Computed values

Q: What does LAK ΔSCF on r2SCAN geometries give for an O atom (neighbours In at 2.04 Å (which has 5 O), In at 2.08 Å (5 O), In at 2.11 Å (5 O); 2.85 Å from the defect) at an O vacancy with one H 3.6 Å away (charge -1; as H on metal; the missing O was bonded to 2 In and 1 Zn; the metals nearest to the vacant site are In at 1.6 Å, In at 2.1 Å, In at 2.2 Å, Zn at 2.6 Å and Zn at 3.1 Å) in amorphous In-Ga-Zn oxide (In:Ga:Zn = 3:1:1) (remark: not checked against measurements; a learned potential made the glass; it may ionize in a larger cell; metals trap two of the electrons, and in HSE06 such forms are almost never as stable as charge +1; without the cell's charged background, about 0.2 eV higher per unit of positive charge)?
A: The O 1s binding energy relative to the average for oxygen in the defect-free film is -0.24 eV.

Q: What does ωB97X-D3(BJ) give for the reaction WO2Cl2 + HN(CH3)2 → WO2(N(CH3)2)Cl + HCl in the gas phase?
A: The distance between the newly bonded W and N atoms in the first product is 1.91 Å, the Mayer bond index for the W-N bond formed in the first product is 1.19, the first product's Hirshfeld charge on tungsten is 0.77 e, the distance between the newly bonded H and Cl atoms in the second product is 1.28 Å and the Mayer bond index for the H-Cl bond formed in the second product is 0.99.

Task: estimate the LAK on r2SCAN geometries result for an O atom (bonded to 1 In and 3 Zn; 2.54 Å from the defect) at interstitial H (charge -1; as a hydroxyl; nearest metals Zn at 2.3 Å, Zn at 2.4 Å, Zn at 2.5 Å, In at 2.5 Å and Zn at 2.8 Å) in non-crystalline In–Ga–Zn oxide with [In]:[Ga]:[Zn] = 5:1:6 (remark: such values missed their lab check; a learned potential made the glass; it may ionize in a larger cell; metals trap two of the electrons, and in HSE06 such forms are almost never as stable as charge +1).
Answer: electric quadrupole coupling constant C_Q of the O-17 nucleus -1.68 MHz

Task: estimate the r2SCAN + harmonic transition-state theory result for a non-defective In-O bond near the Al2O3-on-In0.5Ga0.5As(001) interface (cation-terminated) (0.5 Å into the amorphous Al2O3 from interface 1, the upper cation-terminated (001) face of In0.5Ga0.5As against Al2O3, total charge 0, reaction: among the atoms of In-O + H2, a step that breaks As-In, As-In, Ga-O, In-O and H-H and forms In-O, In-O, Ga-H and O-H) (remark: one path at one site in one model; a more direct path may be much lower; only H's modes are counted; no tunnelling; not checked against measurements).
Answer: forward H/D kinetic isotope effect at 125 °C 2.6 and forward H/D kinetic isotope effect at 400 °C 2.2

Task: estimate the rev-vdW-DF2 result for the band of the O-H stretch of OH bonded to two La (one mode per cell) at the reacting site after the step O-H* + MoO2Cl2 → O-MoO2Cl* + HCl on hydroxylated (0001) surface of hexagonal La2O3 with 10.0 OH groups per square nanometer (slab model with a cell area of 1.2 nm²) (remark: not checked against measurements; one of several forms of this termination; the product may have lower forms).
Answer: IR intensity per cell with the field normal to the surface 11 km/mol

Q: What does r2SCAN+rVV10 give for Al_W with an adjacent Se vacancy in freestanding single-layer 2H-WSe2 (remark: not checked against measurements)?
A: The pair binding energy for neutral pair from neutral constituents (isolated defects minus complex) is 1.11 eV.

Task: estimate the HSE06 on r2SCAN geometries result for an O atom (bonded to 4 Zn; 3.04 Å from the defect) at an O vacancy (charge 0; the missing O was bonded to 2 Ga and 2 Zn; nearest metals Ga at 1.5 Å, Zn at 1.6 Å, Zn at 2.3 Å, Ga at 2.7 Å and Ga at 3.5 Å) in non-crystalline In–Ga–Zn oxide with [In]:[Ga]:[Zn] = 1:3:6 (remark: such values missed their lab check; a learned potential made the glass).
Answer: electric quadrupole coupling constant C_Q of the O-17 nucleus 1.43 MHz

Q: What does r2SCAN+rVV10 give for the reaction B-O + H2 → B-H + H-O of one molecule with one B-O bond in borosilicate glass with four B to 15 Si (modelled as Si30B8O72) (at one 1.37 Å bond picked for a low transition state, with the attacked B bonded to 3 O, and the leaving O to 1 B and 1 Si at an angle of 125° to the bond) (remark: not checked against measurements; the glass is a bond-switching model)?
A: The insertion energy of the intact molecule from the gas phase to a site beside the bond in the empty glass is -0.07 eV.

Q: What does r2SCAN give for Tc on Zr's site in monoclinic ZrO2 (P21/c) (net spin 0 μB at charge +3 and 1 μB at charge +2) (remark: the host also self-traps holes; such energies were too low in their lab check)?
A: The Franck-Condon photoionization energy for hole release from charge +3 is 1.01 eV.

Task: estimate the harmonic transition-state theory on RPBE//rev-vdW-DF2 result for the dissociation of adsorbed HCHO into adsorbed HCO and H on CO-precovered Ir(111) (7.8 CO per nm²) (periodic surface cell of 1.03 square nanometres) (remark: the layer rearranges into a higher form than its reference, and a lower one may exist; the saddle is mainly another motion than the bond's breaking).
Answer: log10 of the reverse rate constant in s⁻¹ at 300 °C, per site at unit coverages 5.9

Task: estimate the PBEsol result for the band of the umbrella of CH3 bonded to Si (3 modes per cell) at the reacting site before the step O-SiMe3* + Al2Me6 → O-Al2Me5* + SiMe4 (earlier: SiMe3(NMe2) binds at O-H and loses NMe2 as HNMe2) on hydroxylated α-cristobalite SiO2(101) (single silanols, 4.9 OH/nm²) (slab model with a cell area of 1.6 nm²) (remark: not checked against measurements; rough, from few k-points).
Answer: absolute IR intensity A per cell (E ∥ surface, both directions summed) 99 km/mol

Task: estimate the harmonic transition-state theory on RPBE//rev-vdW-DF2 result for the reaction CH3N(CH2)CH2* → CH3N(CH)CH2* + H* on Al-terminated NiAl(100).
Answer: log10 kf(200 °C) in s⁻¹ 4.5, log10 kf(300 °C) in s⁻¹ 6.2, log10 kf(400 °C) in s⁻¹ 7.4 and log10 of the reverse rate constant in s⁻¹ at 300 °C, per site at unit coverages 5.2

Q: What does HSE06 give for Sc,Cl-codoped polar orthorhombic ZrO2 (Pca2₁) with Sc on 6.25% of cation sites and Cl on 3.12% of anion sites (zero external stress, one Zr30Sc2O62Cl2 SQS supercell, one domain, index 1 for the long axis and 3 for the polar axis, pointing along P relative to fluorite) (remark: not checked against measurements)?
A: The elastic constant C11 is 319 GPa, the elastic constant C22 is 373 GPa, the elastic constant C33 is 357 GPa, the elastic constant C23 is 113 GPa, the elastic constant C13 is 78 GPa and the elastic constant C12 is 120 GPa.

Q: What does harmonic transition-state theory on optB88-vdW//rev-vdW-DF2 give for the reaction MoCp(CO)* → Mo(CO)* + (Cp)* on Mo(111) (remark: the same calculation in rev-vdW-DF2 missed its lab check on barriers; an adsorbate's ring lies on the surface, and has nearly left its metal)?
A: The log10 kf(200 °C) in s⁻¹ is 5.4, the log10 kf(300 °C) in s⁻¹ is 6.7 and the log10 kf(400 °C) in s⁻¹ is 7.6.

Q: What does ωB97X-D3(BJ) give for the gas-phase abstraction by OH from Cu(N,N'-dimethylacetamidinate), giving Cu(CH3NC(CH2)NCH3) + H2O (Me-amd: N,N'-dimethylacetamidinate)?
A: The d(C-H) for the reacting bond of reactant 1 is 1.10 Å, the C–H Mayer bond order in the first reactant (reacting bond) is 0.94, the Hirshfeld partial charge on the Cu atom of the first reactant is 0.38 e and the first-reactant Hirshfeld net charge on the reacting C is -0.11 e.

Task: estimate the HSE06 result for a gallium–sulfur defect pair (GaSi–SSi) in Si (silicon) (total spin moment of 0 μB in the +1 charge state and 1 μB in the 0 charge state) (remark: such energies were too low in their lab check).
Answer: vertical optical emission energy, conduction band to defect, charge +1 before capture 0.13 eV, vertical photoionization energy for electron emission from charge state 0 0.21 eV, Eem^vert (h⁺ capture, initial q = 0) 0.93 eV and Franck-Condon photoionization energy for hole release from charge +1 1.01 eV